{"formula": "monoclinic zirconium oxide", "sg": "P2_1/c", "case": "pair made of an aluminum substitutional on zirconium and a tantalum substitutional on zirconium (AlZr–TaZr), charge 0, atom: Ta with 7 O at 1.94 to 2.29 Å, part of the defect", "xc": "HSE06 ΔSCF on r2SCAN geometries", "remark": "such values missed their lab check, which had only other elements; the frozen core may make Ta's shifts 10 to 20% too large", "Ta 4f core-level binding energy shift relative to substitutional Ta on the Zr site in charge state +1 [eV]": -0.42}